When a surface O atom (bonded to H and 3 La, and to Hf of the adsorbate; donating an H bond to O; 0.1 Å below the adsorbate-free surface's top heavy atom) beside the adsorbed product of the step O-Hf(NMe2)3* + H2O → O-Hf(NMe2)2(OH)* + HNMe2 (earlier: Hf(NMe2)4 binds at O-H and loses NMe2 as HNMe2) on hydroxylated h-La$_{2}$O$_{3}$(0001) with 10.0 OH nm⁻² (adsorbate coverage of 0.83 per nm²) is calculated with r²SCAN ΔSCF on r²SCAN+rVV10 geometries (remark: its lab check passed, but had no case like this; one of several forms of this termination; the surface is metastable, as it has a lower form; the product may have lower forms; a little less sure, as it converged slowly), the O 1s core-level binding energy (CLBE, from the surface's pre-adsorption vacuum level, aligned to one measured peak) is 534.25 eV. When a surface O atom (bonded to Ti; accepting an H bond from N, accepting 2 H bonds from O; 0.2 Å below the adsorbate-free surface's top heavy atom) beside reacted HNMe2 (turned into C2H8N (with H from the slab, with no bond to the surface)) on hydroxylated anatase TiO$_{2}$(001) slab with 4.7 terminally bound OH per nm² of surface (adsorbate coverage of 0.78 per nm²) is calculated with PBEsol ΔSCF on r²SCAN+rVV10 geometries (remark: the real surface's full reconstruction is left out; other products may be lower), the O 1s core-level binding energy (CLBE, from the surface's pre-adsorption vacuum level, aligned to one measured peak) is 535.44 eV and the O 1s binding energy shift relative to the substrate peak is -0.25 eV. We ran HSE06 ΔSCF on r²SCAN+rVV10 geometries on a surface O atom (bonded to 3 Hf, and to Ru of the adsorbate; 1.4 Å below the adsorbate-free surface's top heavy atom) beside intact adsorbed RuO4 on hydroxylated monoclinic HfO2(-111), with 2.3 terminal OH, 2.3 bridging OH and 2.3 H2O per nm² (coverage 0.76 per nm²) (remark: its lab check passed, but had no case like this; a bond of the surface opens) and found that its O 1s core-level binding energy (CLBE, from the surface's pre-adsorption vacuum level, aligned to one measured peak) is 535.14 eV and its O 1s binding energy shift relative to the substrate peak is 0.41 eV. When a surface O atom (bonded to 2 Ta, and to Hf of the adsorbate; 1.9 Å below the adsorbate-free surface's top heavy atom) beside reacted Hf(NMe2)4 (turned into C8H26HfN4 (with H2 from the slab, on O)) on amorphous Ta$_{2}$O$_{5}$ with a surface OH density of 4.7 nm⁻² (adsorbate coverage of 0.79 per nm²) is calculated with r²SCAN ΔSCF on r²SCAN+rVV10 geometries (remark: its lab check passed, but had no case like this; one small patch, and a learned potential made the glass; the surface is metastable, as it has a lower form; other products may be lower), the O 1s core-level binding energy (CLBE, from the surface's pre-adsorption vacuum level, aligned to one measured peak) is 535.23 eV, the O 1s binding energy shift relative to the substrate peak is -0.01 eV, the initial-state component of the O 1s binding energy shift with respect to the substrate line is -0.08 eV and the relaxation contribution to the O 1s chemical shift with respect to the substrate peak is 0.07 eV. When an O atom (in CO; bonded to C) of reacted CO (inserted into a surface Si-Si bond) on bare Si(111) reconstructed 2×2 with adatoms and rest atoms (adsorbate coverage of 0.65 per nm²) is calculated with HSE06 ΔSCF on r²SCAN+rVV10 geometries (remark: the real surface's full reconstruction is left out; other products may be lower; less sure, as electrons probably drifted into a level that the hole pulls down), the O 1s core-level binding energy (CLBE, from the surface's pre-adsorption vacuum level, aligned to one measured peak) is 535.87 eV. When a surface O atom (bonded to 2 Zr, and to O of the adsorbate; 0.1 Å above the adsorbate-free surface's top heavy atom) beside intact adsorbed O3 on bare ($\bar{1}$11) surface of monoclinic ZrO$_{2}$ (adsorbate coverage of 0.75 per nm²) is calculated with PBEsol ΔSCF on r²SCAN+rVV10 geometries (remark: its lab check passed, but had no case like this; less sure, as electrons probably drifted into a level that the hole pulls down), the O 1s core-level binding energy (CLBE, from the surface's pre-adsorption vacuum level, aligned to one measured peak) is 537.30 eV and the O 1s binding energy shift relative to the substrate peak is 1.96 eV. We ran r²SCAN ΔSCF on r²SCAN+rVV10 geometries on a surface O atom (bonded to Ga and In, and to Ga of the adsorbate; 0.4 Å below the adsorbate-free surface's top heavy atom; one of 2 alike) beside the adsorbed product of the step O-H* + O-GaEt2* → (O)2GaEt* + C2H6 (earlier: GaEt3 binds at O-H and loses Et as C2H6) on amorphous InGaZnO$_{4}$ with a surface OH density of 6.9 nm⁻² (adsorbate coverage of 0.86 per nm²) (remark: its lab check passed, but had no case like this; one small patch, and a learned potential made the glass; the surface is metastable, as it has a lower form; the product may have lower forms) and found that its O 1s core-level binding energy (CLBE, from the surface's pre-adsorption vacuum level, aligned to one measured peak) is 535.21 eV, its O 1s binding energy shift relative to the substrate peak is 0.66 eV, its initial-state component of the O 1s binding energy shift with respect to the substrate line is 0.29 eV and its relaxation contribution to the O 1s chemical shift with respect to the substrate peak is 0.37 eV. We ran PBEsol ΔSCF on r²SCAN+rVV10 geometries on a surface O atom (bonded to Si, and to Sb of the adsorbate; 0.4 Å below the adsorbate-free surface's top heavy atom) beside the adsorbed product of the step O-SbCl2* + Sb(SiMe3)3 → O-SbCl(Sb(SiMe3)2)* + SiMe3Cl (earlier: SbCl3 binds at O-H and loses Cl as HCl) on OH-terminated α-cristobalite SiO$_{2}$(101) bearing 4.9 single Si–OH groups per square nanometer (adsorbate coverage of 0.61 per nm²) (remark: its lab check passed, but had no case like this; the product may have lower forms; less sure, as electrons probably drifted into a level that the hole pulls down) and found that its O 1s core-level binding energy (CLBE, from the surface's pre-adsorption vacuum level, aligned to one measured peak) is 536.73 eV and its O 1s binding energy shift relative to the substrate peak is -1.21 eV. When a surface O atom (bonded to 2 H and Al; donating an H bond to Br, donating an H bond to O; level with the adsorbate-free surface's top heavy atom) beside reacted HBr (split into Br (with no bond to the surface) and H (on O)) on AlN(0001) with 0.75 ML OH and 0.25 ML H$_{2}$O together capping every top Al atom (adsorbate coverage of 1.00 per nm²) is calculated with PBEsol ΔSCF on r²SCAN+rVV10 geometries (remark: its lab check passed, but had no case like this; the slab has an unscreened polarization field; the surface is metastable, as it has a lower form; the slab's own field lowers the top's lines by roughly 0.55 eV against the substrate's; other products may be lower), the O 1s core-level binding energy (CLBE, from the surface's pre-adsorption vacuum level, aligned to one measured peak) is 537.48 eV. We ran LAK ΔSCF on r²SCAN geometries on an O atom (bonded to 1 Si at 1.65 Å, 2 Hf at 2.35 to 2.54 Å and 1 Zr at 2.40 Å; bonded to the added Si; 4.1 Å into the orthorhombic Hf0.5Zr0.5O2 from the electrode's outer plane that the polarization points towards) at Si on Zr's site (3.5 Å into the orthorhombic Hf0.5Zr0.5O2 from the electrode's outer plane that the polarization points towards) in a stack of orthorhombic Hf0.5Zr0.5O2 between W(001) electrodes with 6.0 more O per nm² (remark: atoms' shifts narrowly missed their lab check; one small model of the interface; the stack has a lower, rebuilt form; atoms move off their sites; the oxide's binding energies are probably too high) and found that its O 1s BE (vs. E$_{F}$, calibrated to one measured line) is 532.45 eV. We ran RPBE ΔSCF on r²SCAN+rVV10 geometries on an O atom (in CO; bonded to C) of the adsorbed product of the step CoCp(CO)2 → Co(C5H5)(CO)* + CO* on pristine palladium (111) substrate (adsorbate coverage of 0.95 per nm²) (remark: its lab check passed, but had no case like this; may be in another magnetic state; the product may have lower forms) and found that its O 1s binding energy (referenced to the Fermi level, calibrated to one measured line) is 530.77 eV. We ran PBEsol ΔSCF on r²SCAN+rVV10 geometries on an O atom (bonded to S, and to Ti of the surface) of intact adsorbed SO2 on clean C54-TiSi$_{2}$(001) (adsorbate coverage of 0.64 per nm²) (remark: its lab check passed, but had no case like this; the thin slab distorts; the surface is metastable, as it has a lower form; at best metastable, as a reacted form is lower) and found that its O 1s binding energy (referenced to the Fermi level, calibrated to one measured line) is 531.64 eV. When a surface O atom (bonded to 2 Al, and to Al of the adsorbate; level with the adsorbate-free surface's top heavy atom) beside the adsorbed product of the step O-H* + AlBr3 → O-AlBr2* + HBr on hydroxylated α-Al2O3(0001), with 15.3 bridging OH per nm² (coverage 0.73 per nm²) is calculated with PBEsol ΔSCF on r²SCAN+rVV10 geometries (remark: its lab check passed, but had no case like this; the product may have lower forms), the O 1s core-level binding energy (CLBE, from the surface's pre-adsorption vacuum level, aligned to one measured peak) is 534.21 eV and the O 1s binding energy shift relative to the substrate peak is -0.13 eV. We ran LAK ΔSCF on r²SCAN geometries on an O atom (bonded to 3 Hf at 2.03 to 2.16 Å; 0.5 Å from the defect's centre; 3.7 Å into the monoclinic HfO2(010) from the electrode's outer plane) at an O vacancy (4.1 Å into the monoclinic HfO2(010) from the electrode's outer plane) in a stack of m-HfO$_{2}$(010) between Pt(111) electrodes (remark: atoms' shifts narrowly missed their lab check; one small model of the interface; atoms move off their sites; the defect has rebonded away from its first site; the oxide's binding energies are probably too high) and found that its O 1s BE (vs. E$_{F}$, calibrated to one measured line) is 530.28 eV. We ran LAK ΔSCF on r²SCAN geometries on an O atom (bonded to 3 Al at 1.78 to 1.84 Å; 4.8 Å into the amorphous Al2O3 from the electrode's outer plane) in a stack of Al$_{2}$O$_{3}$ (amorphous) between the (111) faces of two platinum electrodes (remark: atoms' shifts narrowly missed their lab check; one small model of the interface; the oxide's binding energies are probably too high) and found that its O 1s BE (vs. E$_{F}$, calibrated to one measured line) is 530.86 eV. When a surface O atom (bonded to H and In, and to Al of the adsorbate; 0.8 Å above the adsorbate-free surface's top heavy atom) beside the adsorbed product of the step O-H* + AlCl3 → O-AlCl2* + HCl on bixbyite (Ia-3) In$_{2}$O$_{3}$ with a hydroxylated (111) face carrying bridging OH at an areal density of 3.4 nm⁻² (adsorbate coverage of 0.56 per nm²) is calculated with r²SCAN ΔSCF on r²SCAN+rVV10 geometries (remark: its lab check passed, but had no case like this; the product may have lower forms), the O 1s core-level binding energy (CLBE, from the surface's pre-adsorption vacuum level, aligned to one measured peak) is 536.65 eV, the O 1s binding energy shift relative to the substrate peak is 2.78 eV, the initial-state component of the O 1s binding energy shift with respect to the substrate line is 1.03 eV and the relaxation contribution to the O 1s chemical shift with respect to the substrate peak is 1.75 eV.